Computed values

An O atom (bonded to 2 In and 1 Ga at 1.91 to 2.10 Å) in InGaZnO4 with an amorphous structure (quenched structure 1, no defects) was studied in HSE06 on r2SCAN geometries (remark: such values missed their lab check; a learned potential made the glass), where its electric quadrupole coupling constant C_Q of the O-17 nucleus equals 5.25 MHz. An O atom (neighbours Ga at 1.89 Å (which has 5 O), Ga at 1.92 Å (5 O), In at 2.13 Å (5 O); 2.59 Å from the defect) at an O vacancy holding one H (charge +1; as H on metal; the missing O was bonded to 3 In and 1 Ga; nearest metals Ga at 2.1 Å, In at 2.2 Å, In at 2.3 Å, In at 2.6 Å and Zn at 3.6 Å) in a-InGaZnO (In:Ga:Zn = 3:2:1) was studied in r²SCAN (remark: such values missed their lab check; a learned potential made the glass; the sign means little, as η is near 1), where its electric quadrupole coupling constant C_Q of the O-17 nucleus equals -4.77 MHz and its η_Q equals 0.97. Within HSE06 on r2SCAN geometries, an O atom (bonded to 4 In; 3.53 Å from the defect) at interstitial H (charge -1; as a hydroxyl; nearest metals In at 2.7 Å, In at 2.8 Å, In at 2.9 Å, In at 3.0 Å and In at 3.1 Å) in In2O3 with an amorphous structure (remark: such values missed their lab check; a learned potential made the glass; it may ionize in a larger cell; metals trap two of the electrons, and in HSE06 such forms are almost never as stable as charge +1) is found to have an electric quadrupole coupling constant C_Q of the O-17 nucleus of 2.39 MHz. Within LAK on r2SCAN geometries, an O atom (neighbours Ga at 1.85 Å (which has 4 O), Ga at 1.87 Å (4 O), Zn at 2.00 Å (3 O), Zn at 2.43 Å (4 O); 3.48 Å from the defect) at an O vacancy (charge 0; the missing O was bonded to 2 Ga and 1 Zn; nearest metals Ga at 1.4 Å, Zn at 1.8 Å, Ga at 2.1 Å, Ga at 3.3 Å and Zn at 3.3 Å) in a-GaZnO (Ga:Zn = 1:1) (remark: such values missed their lab check; a learned potential made the glass; the sign means little, as η is near 1) is found to have an electric quadrupole coupling constant C_Q of the O-17 nucleus of 3.18 MHz and a η_Q of 0.89. An O atom (bonded to 4 In; 3.53 Å from the defect) at an O vacancy (charge 0; the missing O was bonded to 2 In and 2 Zn; nearest metals Zn at 1.7 Å, Zn at 1.8 Å, In at 2.4 Å, In at 2.7 Å and Zn at 2.7 Å) in a-InGaZnO (In:Ga:Zn = 5:1:3) was studied in r²SCAN (remark: such values missed their lab check; a learned potential made the glass), where its electric quadrupole coupling constant C_Q of the O-17 nucleus equals -1.24 MHz and its η_Q equals 0.09. Within HSE06 on r2SCAN geometries, an O atom (bonded to 1 In and 2 Ga; 2.96 Å from the defect) at interstitial H (charge -1; as H on metal; nearest metals In at 1.8 Å, Zn at 2.0 Å, In at 2.8 Å, Ga at 2.9 Å and Zn at 3.2 Å) in amorphous In-Ga-Zn oxide (In:Ga:Zn = 1:3:2) (remark: such values missed their lab check; a learned potential made the glass; usually not the lowest form at this charge) is found to have an electric quadrupole coupling constant C_Q of the O-17 nucleus of 5.29 MHz. An O atom (bonded to 3 In at 2.02 to 2.32 Å) in a-InGaZnO (In:Ga:Zn = 2:2:1) (quenched structure 3, no defects) was studied in r²SCAN (remark: such values missed their lab check; a learned potential made the glass), where its electric quadrupole coupling constant C_Q of the O-17 nucleus equals 4.48 MHz and its η_Q equals 0.49. An O atom (bonded to 3 In and 1 Ga; 2.88 Å from the defect) at an O vacancy holding one H (charge -1; as H on metal; the missing O was bonded to 2 In and 2 Zn; nearest metals Ga at 1.6 Å, In at 1.6 Å, Zn at 2.1 Å, Ga at 3.2 Å and Zn at 3.4 Å) in a-InGaZnO (In:Ga:Zn = 3:1:1) was studied in r²SCAN (remark: such values missed their lab check; a learned potential made the glass; it may ionize in a larger cell; metals trap two of the electrons, and in HSE06 such forms are almost never as stable as charge +1), where its electric quadrupole coupling constant C_Q of the O-17 nucleus equals -1.83 MHz and its η_Q equals 0.75. An O atom (neighbours Ga at 1.89 Å (which has 4 O), Ga at 2.11 Å (5 O), In at 2.16 Å (5 O), Zn at 2.17 Å (4 O); 1.68 Å from the defect) at an O vacancy (charge +2; the missing O was bonded to 1 In, 1 Ga and 1 Zn; nearest metals Zn at 2.0 Å, Ga at 2.5 Å, In at 2.5 Å, Zn at 3.2 Å and Ga at 3.6 Å) in amorphous In-Ga-Zn oxide (In:Ga:Zn = 4:2:3) was studied in HSE06 on r2SCAN geometries (remark: such values missed their lab check; a learned potential made the glass), where its electric quadrupole coupling constant C_Q of the O-17 nucleus equals 2.91 MHz and its η_Q equals 0.51. Within LAK on r2SCAN geometries, an O atom (bonded to 2 In and 1 Zn; 3.76 Å from the defect) at an O vacancy holding two H (charge +2; as one H on metal and a hydroxyl; the missing O was bonded to 4 In; nearest metals In at 1.9 Å, In at 2.2 Å, In at 2.3 Å, In at 2.3 Å and Zn at 3.5 Å) in a-InZnO (In:Zn = 1:1) (remark: such values missed their lab check; a learned potential made the glass) is found to have an electric quadrupole coupling constant C_Q of the O-17 nucleus of -2.99 MHz. Within r²SCAN, an O atom (bonded to 3 In and 1 Zn; 2.66 Å from the defect) at interstitial H (charge -1; as H on metal; nearest metals In at 1.9 Å, In at 1.9 Å, In at 2.9 Å, Zn at 3.3 Å and Ga at 3.4 Å) in a-InGaZnO (In:Ga:Zn = 2:1:1) (remark: such values missed their lab check; a learned potential made the glass; usually not the lowest form at this charge; the sign means little, as η is near 1) is found to have an electric quadrupole coupling constant C_Q of the O-17 nucleus of -2.60 MHz and a η_Q of 0.91. Within r2SCAN with semicore states, an O atom (bonded to 3 In and 1 Zn at 1.99 to 2.28 Å) (the higher in coupling of 2 such) in amorphous In-Ga-Zn oxide (In:Ga:Zn = 10:1:1) (defect-free, quenched sample 2) (remark: such values missed their lab check; a learned potential made the glass) is found to have an electric quadrupole coupling constant C_Q of the O-17 nucleus of 2.47 MHz.